Calculated properties

Q: What does r²SCAN give for the (421) surface of SrPdSi (P213)?
A: The surface energy σ is 1.13 J/m2.